Computed values

r2SCAN on HSE06 geometries predicts that Ca on Al's site next to Hf on Al's site in wurtzite AlN in P63mc (charge -1, spin 1/2, about C1 symmetry, nucleus: N with 4 Al at 1.87 to 1.90 Å, 3.59 Å from the atom with the most spin) has a quadrupolar coupling constant CQ for nitrogen-14 of -0.29 MHz and a Voronoi atomic spin population ρ of 0.043 electrons.
PBEsol gives an NbOI2-type monolayer of NbOCl2 (at -2% biaxial strain, relaxed from a polar start) (remark: not checked against measurements; it has no polar well) a cell length along the metal-oxygen chain axis of 3.791 angstrom, a halogen-bridged-axis lattice constant of 6.517 angstrom, a thickness measured from the bottom atomic plane to the top atomic plane of 3.89 angstrom, a metal dimerization Δ = d_long − d_short of the M–M distances across the halogen bridges of 0.734 angstrom, a 2D stress component parallel to the metal–oxygen chains, tensile positive of -2.58 N/m and a 2D stress along the halogen-bridged axis, positive if tensile of -1.44 N/m.
DD-r2SCAN predicts that the Sn_{Si}–Al_{Si} pair in quartz (silica) in No. 154 (total spin moment of 2 μB in the +1 charge state and 1 μB in the 0 charge state, with a metastable structure in the 0 charge state) (remark: such barriers missed their lab check, and real ones can be far lower) has a Marcus activation energy for hole capture by the defect in charge state 0 of 0.01 eV.
r2SCAN+rVV10 on r2SCAN geometries gives one impact of a neutral 35 eV Ar atom on clean (110) surface of molybdenum (arriving at 90° to the surface plane, directed at a point 0.1 Å from the highest molybdenum atom, line of approach 0.10 Å from top Mo and 1.47 Å from Mo 2.1 Å down from the top, target at 0 K, as the force on the impinging particle reaches its maximum) (remark: not checked against measurements; one trajectory, not a mean) a relative potential energy (reference: substrate at rest, projectile far from the surface) of 25.73 eV.
ωB97M-V//r2SCAN+rVV10 gives the reaction Al* + F* + Zn(C2H5)2(g) → Al(C2H5)* + ZnF(C2H5)(g) at a top Al atom (originally bonded to 5 F) on α-AlF3(11-20) surface (1.39 nm² surface cell) (remark: not checked against measurements) a reaction energy of ligand uptake of 0.52 eV.
harmonic transition-state theory on RPBE//rev-vdW-DF2 gives the reaction Ti(CH3CH(CH3)O)4* → Ti(CH3CH(CH3)O)3* + CH3CH(CH3)O* on Si-terminated C54-TiSi2(111) (remark: the reactant is unbound in this method, so this means little) a log10(kf/s⁻¹) at 200 °C of -0.9, a log10(kf/s⁻¹) at 300 °C of 1.5 and a log10(kf/s⁻¹) at 400 °C of 3.1.
one-shot HSE06 on r2SCAN+rVV10 orbitals and geometries gives a slab model of the orthorhombic Pca21 HfO2 (011) surface (free-standing, 8 cation layers) (P along c, 1 F⁻ added to the P+ surface and 1 H⁺ to the P− surface per 37 Å²) (remark: not checked against measurements; the bare film is only metastable) an E_ads per charge pair put on the faces of the bare film by taking up HF (negative if favourable) of -3.359 eV.
binary-encounter-Bethe (BEB) theory on Hartree-Fock orbitals with an ωB97M-V threshold gives gaseous Bi(OMe)3 (name: trimethoxobismuth) (remark: not checked against measurements) a 10 eV total electron ionisation (EI) cross-section of 0.0536 Å², a 12 eV total electron ionisation (EI) cross-section of 0.562 Å² and a 15 eV total electron ionisation (EI) cross-section of 2.04 Å².
rev-vdW-DF2 predicts that an ordered monolayer of the carboxylic acid C9H18O2 (R-COOH → RCOO* + ½ H2, R = octyl) on bare Rh(111) substrate (grafting density 5.36 molecules/nm², 1 per simulation cell) (remark: this kind of calculation missed its lab check) has a monolayer thickness d between the uppermost atoms of the uncoated substrate and of the molecules, neglecting H of 12.9 angstrom.
r2SCAN+rVV10 gives a shorted capacitor of wurtzite Ga0.67Sc0.33N (0001) between B-ended TiB2(0001) electrodes (8 cation planes thick, ordered alloy with zigzag chains of the rarer cation, AlB2-type TiB2 strained to fit the film, single domain) (remark: the same calculation in HSE06 missed its lab check; the electrode is strained by up to 5.3%; an electrode reconstructed; an interface reacted) an electron Schottky barrier height with polarization pointing away from the interface of 1.68 eV, an n-type SBH (polarization into the interface) of 2.62 eV, a hole SBH at the interface on the tail side of the polarization vector of 1.79 eV and a p-type Schottky barrier with polarisation pointing towards the interface of 0.85 eV.
PBE0-D3(BJ)/SMD//B3LYP-D4 gives the wet-etch reaction in which aqueous F⁻ breaks the Si-Si bond of silicon modeled as a Si(OH)3-SiH2SiH3 cluster (3 extra explicit H2O, [etchant] = 1 M, associative pathway) (remark: this method missed its lab check) a free energy of the pre-reaction complex with respect to the isolated reactants at 25 °C of 7.2 kJ/mol, a Gibbs energy of activation Δ‡G for TS1 measured from the isolated reactants (formation of the Si-F bond, 25 °C) of 43.9 kJ/mol, a Gibbs free energy of the first intermediate (adduct) relative to the separated reactants at 25 °C of 26.1 kJ/mol, a free energy of the second transition state (Si–Si bond breaking) with respect to the isolated reactants at 25 °C of 40.3 kJ/mol, a ΔG(IM2) relative to isolated reactants (bond cleaved, new group on central atom, T = 25 °C) of 12.4 kJ/mol and a ΔG(separated reactants → H-transfer TS3) at 25 °C of 19.4 kJ/mol.
PBEsol on HSE06 geometries gives interstitial O (charge -2; 2.2 Å into the amorphous InGaZn4O7 from the interface; nearest its centre are O at 0.0 Å, In at 2.1 Å and In at 2.1 Å) in a stack of amorphous InGaZn4O7 with an amorphous Al2O3 overlayer (remark: atoms' shifts narrowly missed their lab check; one small model of the interface; includes a wider rearrangement of the stack) an initial-state shift in the 1s binding energy of one oxygen atom caused by the defect centered 2.9 Å away of -0.57 eV, a defect-induced ΔEB(Zn 2p) (initial state, one atom 3.0 Å from the defect center, lower of 2 distinct values there) of -0.43 eV, an initial-state Zn 2p core-level shift (CLS) in binding energy due to the defect for a single atom at 3.0 Å from its centre (higher in value of 2 inequivalent sites there) of -0.36 eV, an initial-state shift in the 1s binding energy of one oxygen atom caused by the defect centered 3.0 Å away of -0.86 eV, an initial-state shift in the 1s binding energy of one oxygen atom caused by the defect centered 3.1 Å away of -0.40 eV and an initial-state shift in the 2p binding energy of one zinc atom caused by the defect centered 3.2 Å away of -0.69 eV.
r2SCAN predicts that a Ga atom (bonded to 4 O at 1.82 to 1.85 Å) (the lower in coupling of 2 such) in amorphous indium gallium zinc oxide with an atomic ratio of In:Ga:Zn = 1:4:1 (undefected host, quenched structure no. 4) (remark: such values missed their lab check; a learned potential made the glass) has a nuclear quadrupole coupling constant C_Q of ⁷¹Ga of -11.7 MHz and a quadrupole asymmetry parameter η of 0.09.
HSE06 predicts that Ge on Y's site next to Zr on Y's site in cubic Y2O3 in Ia-3 (charge +1, spin 1/2, on the Y site with 6 O at a mean 2.28 Å and the Y site with 6 O at a mean 2.28 Å, about C1 symmetry, nucleus: O with 1 Zr at 2.00 Å and 2 Y at 2.21 to 2.30 Å, 3.04 Å from the atom with the most spin) (remark: this charge is never the stable one; the sign means little, as η is near 1) has an electric quadrupole interaction constant eQV_zz/h of O-17 of -0.96 MHz and a η of 0.98.
r2SCAN+rVV10 gives a Si atom (in ClH2Si; bonded to 2 H and Cl, and to O of the surface) of reacted SiH2Cl2 (split into ClH2Si (on O) and Cl (on Al)) on hydroxylated α-Al2O3(1-102), with 4.1 terminal OH and 4.1 bridging OH per nm² (coverage 0.82 per nm²) (remark: other products may be lower) a bond length d(Si-H) of 1.47 angstrom, a bond length d(Si-Cl) of 2.07 angstrom, a Si–O bond length to the surface of 1.65 angstrom and a height above the topmost non-hydrogen atom of the adsorbate-free surface of 1.3 angstrom.
DLPNO-CCSD(T)/CBS//B3LYP-D4 plus ωB97M-V/SMD solvation predicts that the OH⁻-mediated scission of the Si-O bond in Si(OH)3-OH, in water (1 M etchant, no further explicit water, associative path) (remark: this method missed its lab check; the change with temperature is unreliable; with so few waters the barrier may be far off) has a lg(k/s⁻¹) per bond from Eyring theory at 80 °C and c(etchant) = 1 mol/L of 4.0.
transition-state theory on HSE06-D3(BJ)//r2SCAN+rVV10 with a CCSD(T) cluster correction gives the reaction Si-H* + ZnEt2 → Si-ZnEt* + C2H6 (ligand exchange on a hydrogen-ended surface) on 4H-SiC(0001), with one H on each top Si atom (0.98 nm² cell) (remark: not checked against measurements; on the hexagonally stacked one of this polytype's two terraces) a lg(k/s⁻¹) for passage over the barrier from the adsorbed state at 300 °C of -3.9 and a lg(k/s⁻¹) for passage over the barrier from the adsorbed state at 400 °C of -1.4.
HSE06 ΔSCF on r2SCAN geometries gives a vacancy of O next to a vacancy of O in HfSiO4 in I41/amd (charge -2, atom: O with 1 Si at 1.58 Å and 1 Hf at 2.01 Å, 4.2 Å from the defect) (remark: such values missed their lab check) a binding-energy shift of the O 1s photoemission peak from its position in the defect-free material of -1.39 eV.
HSE06 ΔSCF on r2SCAN geometries predicts that an O atom (of a hydroxyl; neighbours Ga at 1.87 Å (which has 4 O), Zn at 2.00 Å (4 O); H at 1.001 Å; 1.0 Å from the defect) at interstitial H (charge -1; as a hydroxyl; nearest metals Ga at 2.5 Å, Zn at 2.5 Å, In at 3.0 Å, In at 3.0 Å and Ga at 3.0 Å) in amorphous indium gallium zinc oxide with an atomic ratio of In:Ga:Zn = 1:3:6 (remark: a learned potential made the glass; it may ionize in a larger cell; metals trap two of the electrons, and in HSE06 such forms are almost never as stable as charge +1; without the cell's charged background, about 0.2 eV higher per unit of positive charge) has an O 1s core-level binding energy shift relative to the O average in the defect-free film of 0.74 eV.
harmonic transition-state theory on r2SCAN+rVV10//rev-vdW-DF2 gives the elementary step SiClN(CH3)2(ad) → N(CH3)2(ad) + SiCl(ad) on HfSi(210) terminated by Si atoms (axis order b < c < a) (remark: the same calculation in rev-vdW-DF2 missed its lab check on barriers) a log10(kf/s⁻¹) at 200 °C of 2.0, a log10(kf/s⁻¹) at 300 °C of 4.1, a log10(kf/s⁻¹) at 400 °C of 5.5 and a common logarithm of the rate constant of the back reaction in s⁻¹ per site, at 300 °C and unit coverages of 8.1.
HSE06 on r2SCAN geometries predicts that an O atom (of a hydroxyl; neighbours Zn at 2.01 Å (which has 5 O), Zn at 2.01 Å (4 O), Zn at 2.02 Å (4 O); H at 0.971 Å; 0.97 Å from the defect) at interstitial H (charge +1; as a hydroxyl; nearest metals Zn at 2.2 Å, Zn at 2.4 Å, Zn at 2.4 Å, Zn at 2.5 Å and Zn at 3.2 Å) in amorphous In-Ga-Zn oxide (In:Ga:Zn = 2:1:3) (remark: such values missed their lab check; a learned potential made the glass; includes a lasting rearrangement of the glass) has a ¹⁷O quadrupolar coupling constant C_Q of -5.46 MHz and a quadrupole asymmetry parameter η of 0.24.
rev-vdW-DF2 predicts that the reaction Ni(EtCp)2(g) + 5/2 (CH3)3CNH2(g) → Ni(s) + 43/4 C2H4(g) + 5/2 HCN(g) (remark: this method missed its lab check, putting depositions too far uphill) has a reaction energy from total electronic energies of 11.72 eV, a Gibbs free energy change at 200 °C for gaseous reactants and products each at 1 bar of 3.14 eV, a Gibbs free energy change at 300 °C for gaseous reactants and products each at 1 bar of 1.57 eV and a Gibbs free energy change at 400 °C for gaseous reactants and products each at 1 bar of 0.01 eV.
rev-vdW-DF2 predicts that an adlayer of atomic C on Al/Cu-terminated θ-CuAl2(101) (1.41 nm² cell) (remark: the surface itself rearranges; lies above a mixture of thinner and denser layers in rev-vdW-DF2) has a Φ(θ = 2.1 nm⁻²) of 4.46 eV, an average net Bader charge on each adsorbate at 2.1 nm^-2 of -2.62 e, a Φ(θ = 4.3 nm⁻²) of 4.30 eV, an average net Bader charge on each adsorbate at 4.3 nm^-2 of -2.69 e, a Φ(θ = 6.4 nm⁻²) of 4.16 eV and an average net Bader charge on each adsorbate at 6.4 nm^-2 of -2.59 e.
r2SCAN ΔSCF on r2SCAN+rVV10 geometries predicts that an N atom (in C10H31N5Ta; bonded to H, 2 C and Ta) of reacted Ta(NMe2)5 (turned into C10H31N5Ta (with H from the slab, on O)) on hydroxylated anatase TiO2(001) slab with 4.7 terminally bound OH per nm² of surface (coverage = 0.78/nm2) (remark: not checked against measurements; the real surface's full reconstruction is left out; other products may be lower) has a N 1s BE shift, ref. N bonded to 2 C and Ta in gaseous Ta(NMe2)5, averaged over 5 such atoms of 2.05 eV, a ΔEIS(N 1s) relative to N bonded to 2 C and Ta in gaseous Ta(NMe2)5, averaged over 5 such atoms of 2.30 eV and a ΔBE_FS(N 1s) vs. N bonded to 2 C and Ta in gas-phase Ta(N(CH3)2)5, averaged over 5 such atoms of -0.25 eV.